| compound | symmetry | system | theory | computed lowest direct bandgap [eV] |
|---|---|---|---|---|
| ordered Mg1.5Zn0.5GeO3 | Pm | on the lattice of Mg3Sn2ZnO6 | LDA | 2.328 |